DFT results

## amorphous InGaZnO4 (cooled at 3 K/ps), In atom (bonded to 6 O at 2.09 to 2.34 Å), defect-free, quenched sample 5
LAK on r2SCAN geometries results
remark: such values missed their lab check, which had only other elements; a learned potential made the glass; the sign means little, as η is near 1
quadrupole coupling C_Q of ¹¹⁵In: -107 MHz